Simulation summary

ThNbC<sub>2</sub> [R-3m]
functional: r²SCAN
net magnetic moment μ: 0.0 μ_B/atom

Zn7TlAlGe7As16 [P-4]
functional: HSE06
E<sub>form</sub>: -0.2 eV atom⁻¹

W<sub>2</sub>NiB<sub>2</sub> [Immm]
functional: r²SCAN
average volume per atom: 10 A^3/atom

MgZnAlO2(BO3) [Pbam]
functional: PBEsol
compression modulus: 177 GPa

Ba2CuP2 [C2/m]
functional: vdW-DF-cx
average volume per atom: 27 A^3/atom

Mg<sub>2</sub>FeTi<sub>3</sub>N<sub>6</sub> [P2/m]
functional: r²SCAN
D<sub>calc</sub>: 4.75 g/cc
decomposition energy ΔE<sub>d</sub> (compound minus competing phases): 33 meV atom⁻¹
E<sub>coh</sub>: 5.60 eV atom⁻¹
N(E<sub>F</sub>): 0.16 per eV per atom

NaZr<sub>3</sub>O<sub>2</sub>N<sub>2</sub> [R-3m]
functional: PBEsol
D<sub>calc</sub>: 6.18 g/cc
decomposition energy ΔE<sub>d</sub> (compound minus competing phases): 21 meV atom⁻¹
N(E<sub>F</sub>): 0.30 per eV per atom

Ag<sub>48</sub>PbS<sub>23</sub> [Amm2]
functional: r²SCANh
D<sub>calc</sub>: 6.76 g/cc

TaW8 [I4/mmm], dilute Cu solute
functional: r²SCAN
ΔH<sub>sol</sub>(Cu): 1.88 eV
solution enthalpy ΔH<sub>sol</sub> of Cu at the solid solubility limit: 1.88 eV
change in crystal volume on incorporating a single copper impurity: -3.1 Å^3
heat of solution at saturation minus that from the element: 0.00 eV

MnAlI<sub>3</sub>(10-14) surface [R-3]
functional: r²SCAN+U+rVV10
remark: perhaps lowered by a distortion
surface energy per unit area: 0.2 J/m^2

CuIn(CO<sub>3</sub>)<sub>2</sub> [R-3]
functional: HSE06
average volume per atom: 11 A^3/atom

Ac<sub>2</sub>Si<sub>2</sub>S<sub>7</sub> [P2<sub>1</sub>/c]
functional: r²SCAN
compression modulus: 37 GPa

CsCl-type TiCo(211) surface
functional: r²SCAN
surface energy per unit area: 2.6 J/m^2

wadeite-type Rb<sub>2</sub>TiSi<sub>3</sub>O<sub>9</sub>
functional: r²SCAN
modulus of elasticity in shear: 56 GPa
Young modulus: 135 GPa

Ti<sub>3</sub>BN [Pnma]
functional: r²SCAN
D<sub>calc</sub>: 4.80 g/cc
decomposition energy ΔE<sub>d</sub> (compound minus competing phases): 16 meV atom⁻¹
E<sub>coh</sub>: 6.21 eV atom⁻¹
N(E<sub>F</sub>): 0.52 per eV per atom

V4ZnSi7 [C2/c]
functional: r²SCAN
E<sub>form</sub>: -0.4 eV atom⁻¹

Sr2CoO4 [I4/mmm]
functional: r²SCAN
remark: the magnetic order is undecided
largest local moment: 1.69 Bohr magnetons
spontaneous magnetization: 0.26 T
magnitude of the spin polarisation of the Fermi-level density of states: 66 %
magnetic energy difference ΔE = E<sub>other</sub> − E<sub>FM</sub> (lowest-energy other order): 0.0 meV per magnetic atom

K<sub>4</sub>Ta<sub>2</sub>Se<sub>9</sub> [Pc]
functional: SCAN
net magnetic moment μ: 0.0 μ_B/atom

Zr6Ru4In3 [I4/mmm]
functional: PBEsol
E<sub>form</sub>: -0.5 eV atom⁻¹

SrMnO<sub>4</sub> (strontium manganate(VI)) [P2<sub>1</sub>/c]
functional: HSE06
calculated band gap: 1.8 eV

Ba<sub>4</sub>Zn<sub>2</sub>O(001) surface [P4/mmm]
functional: RPBE
E<sub>ads</sub>(N) from RPBE: -0.25 eV

GeIr<sub>2</sub>O<sub>6</sub> [P4<sub>2</sub>/mnm]
functional: r²SCAN
D<sub>calc</sub>: 9.96 g/cc
decomposition energy ΔE<sub>d</sub> (compound minus competing phases): 53 meV atom⁻¹
E<sub>coh</sub>: 5.09 eV atom⁻¹

SnGeO2F4 [C2/m]
functional: HSE06
calculated band gap: 4.7 eV

Li<sub>6</sub>Mg<sub>6</sub>In<sub>6</sub>Te<sub>17</sub>Se [P1]
functional: HSE06
calculated band gap: 2.4 eV

Ca<sub>7</sub>Sc<sub>2</sub>O<sub>10</sub> [C2/m]
functional: r²SCAN
average volume per atom: 14 A^3/atom

LaTa<sub>2</sub>VO<sub>9</sub> [Pna2<sub>1</sub>]
functional: r²SCAN
average volume per atom: 12 A^3/atom

LiTaO2 [P63/mmc]
functional: HSE06
calculated band gap: 2.7 eV

MnIn<sub>22</sub>SiAs<sub>8</sub>Se<sub>24</sub>(010) surface [Cm]
functional: r²SCAN+rVV10
remark: perhaps lowered by a distortion
surface energy per unit area: 0.6 J/m^2

Nd<sub>4</sub>Bi<sub>3</sub>Te [I4/mmm]
functional: r²SCAN+rVV10
E<sub>form</sub>: -1.4 eV atom⁻¹

Cu<sub>2</sub>AsO<sub>4</sub>(001) surface [I4<sub>1</sub>/amd]
functional: r²SCAN
work function φ: 6.0 eV

CoRuAlSi [P2<sub>1</sub>]
functional: r²SCAN
E<sub>form</sub>: -0.5 eV atom⁻¹

NaY11Zr3TcO24 [P1]
functional: HSE06
calculated direct gap E<sub>g</sub>^dir: 2.36 eV